DFT results

compound, symmetry, functional, remark, result
tetragonal Au2CaGa6, P4/mmm, r2SCAN, -, Ca-3d N(E_F) per eV per Ca atom 0.33; Au-5d N(E_F) per eV per Au atom 0.083; Ga-4s N(E_F) per eV per Ga atom 0.11; Ga-4p N(E_F) per eV per Ga atom 0.35
Ni3CuGe2, Imma, r2SCAN, -, "ε″ (interband, 0.5 eV) 76; ε″ (interband, 0.75 eV) 29; ε″ (interband, 1 eV) 19; ε″ (interband, 1.25 eV) 18; ε″ (interband, 1.5 eV) 18; ε″ (interband, 2 eV) 16"
HSeF, P1, r2SCAN+rVV10, -, ε′(633 nm) 1.8; imaginary part of the dielectric constant at a wavelength of 633 nm 14
tetragonal Pt2ScSi2, P4/nmm, r2SCAN, -, "ε″ (interband, 0.5 eV) 35; ε″ (interband, 0.75 eV) 21; ε″ (interband, 1 eV) 17; ε″ (interband, 1.25 eV) 21; ε″ (interband, 1.5 eV) 18; ε″ (interband, 2 eV) 16"
orthorhombic Ca2LaS3, Immm, r2SCAN, "metallic, and in good metals electrons carry most of the heat", bulk-to-shear modulus ratio 1.59; longitudinal sound velocity 5.86 km/s; shear sound velocity 3.43 km/s; v_m 3.80 km/s; T_D 392 K; minimum lattice thermal conductivity 0.85 W m⁻¹ K⁻¹
trigonal Ge2Se3Sn, P3m1, r2SCAN+rVV10 shifted to the HSE06 gap, -, zero-frequency electronic refractive index 5.20; clamped-ion dielectric permittivity ε(∞) 27.0; 589 nm refractive index 5.71; long-wavelength refractive-index anisotropy 0.085; double refraction for 589 nm light 0.393; photon energy at which the direct absorption coefficient reaches 1 μm⁻¹ 0.49 eV
cubic Br8CdRb6, Fm-3m, HSE06, -, theoretical band gap 4.61 eV
C9H8N2O6, P-1, r2SCAN+rVV10, -, nitrogen 2p occupation number per atom 2.7; mean energy of the filled nitrogen 2p states measured from the valence band edge -7.00 eV